DFT results

orthorhombic Ru3NiAl6 [Amm2] by LDA → density of states within about 0.2 eV of the Fermi energy 0.373 states/eV per atom
hexagonal YCuPb [P63mc], (10-10)-oriented surface, thickness t = 15.8 Å by HSE03 → density of states within about 0.2 eV of the Fermi energy 0.306 states/eV per atom